Computed values

Calculations on barium gold bismuth sulfide (BaAuBiS3) [P21/m] with MACE-MPA-0 (machine-learned potential) yield a polycrystalline shear modulus in the Voigt-Reuss-Hill approximation of 16.62 GPa, a Young's modulus (Voigt–Reuss–Hill average) of 44.41 GPa, a ν (Hill average) of 0.336, an aggregate compressional wave velocity V_P of 3.162 km s⁻¹, a S-wave velocity of the polycrystalline material of 1.572 km s⁻¹ and a θ_D from the mean sound velocity of 176.6 K.